Formula	Case	Theory	Remark	Shortest Mg–C bond [angstrom]	Longest Mg–C bond length [angstrom]	Shortest adsorbate–surface Mg–Ir distance [angstrom]	max. Mg-Ir bond length (adsorbate-substrate) [angstrom]	Height above the topmost non-hydrogen atom of the adsorbate-free surface [angstrom]
bare Ir(111) surface	Mg atom (bonded to 4 C, and to 3 Ir of the surface) of intact adsorbed MgCp2, adsorption density 0.98 nm⁻²	r2SCAN+rVV10	partly dissociated, with a bond stretched by over 18%	2.43	2.56	2.70	3.21	2.3